Computed values

Task: estimate the r2SCAN+rVV10 result for the etch step H2O2(g) → OH (on the site's neighbour Si) + OH (on the site's own Si), with the surface's Si-Si parted (the first reaction of H2O2 near the Si-O back bond of (*O)2(*SiH)SiH; O inserted in two of its back bonds) on H/Si(100)-(2×1) with H-Si-Si-H dimers (computational cell spanning 1.18 nm² in the surface plane).
Answer: change in the cell's outward dipole (at the transition state, from the surface before the step) -0.11 e Å, Hirshfeld charge of the reacting Si atom (at the transition state) 0.37 e and change in the cell's outward dipole (with the products adsorbed, from the surface before the step) 0.15 e Å

Q: What does r2SCAN+rVV10 give for the etch step (*O)2SiF2 + PF5(g) → (*O)SiF3 + *OPF4 (PF5 breaking the Si-O back bond) on α-quartz SiO2(0001) with 9.7 geminal silanols per nm² (1.44 nm² cell)?
A: The change in the cell's outward dipole (with the products adsorbed, from the surface before the step) is -0.11 e Å.

Q: What does r2SCAN+rVV10 give for the etch step (*Ge)(*GeH)(*Si)Si(OH) + HF(g) + HF(g) → (*GeH)(*Si)SiF(OH) + *GeH + HF(g) (HF breaking the Si-Ge back bond, with a second HF as the proton's relay) on Si₀.₅Ge₀.₅(100) with coadsorbed OH (on every dimer Si) and H (on every dimer Ge) in an alternating-side pattern along the row (attack on the 2.39 Å bond of Si, initial distances to O, Si, Ge and Ge of 1.66, 2.36, 2.39 and 2.47 Å respectively, 1.22 nm² slab cell) (remark: one random arrangement of the alloy)?
A: The change in the cell's outward dipole (at the transition state, from the surface before the step) is -0.58 e Å, the Hirshfeld charge of the reacting Ge atom (at the transition state) is 0.05 e, the Hirshfeld charge of the reacting Si atom (at the transition state) is 0.23 e and the change in the cell's outward dipole (after the step, with any gaseous product gone, from the surface before the step) is -0.11 e Å.